Calculated properties

1. YCrB4 [Pbam]: DFT-PBEsol shear modulus 217 GPa, Young's modulus 491 GPa
2. InSnBr3 [R3c]: r2SCAN+rVV10 shear modulus 3 GPa, Young's modulus 9 GPa
3. Ga2TiO5 [Cmcm]: DFT-r2SCAN shear modulus 72 GPa, Young's modulus 193 GPa
4. KBaCoF6 [F-43m]: r2SCAN+U shear modulus 24 GPa, Young's modulus 62 GPa
5. Ac5Sb4Te [Immm]: r2SCAN+rVV10 shear modulus 31 GPa, Young's modulus 78 GPa
6. Zr3SiO8 [P-43m]: DFT-r2SCAN shear modulus 101 GPa, Young's modulus 265 GPa
7. BaIn2As2 [P6_3/mmc]: r2SCAN+rVV10 shear modulus 30 GPa, Young's modulus 76 GPa
8. BaSrCeZrO6 [P-1]: DFT-r2SCAN shear modulus 63 GPa, Young's modulus 163 GPa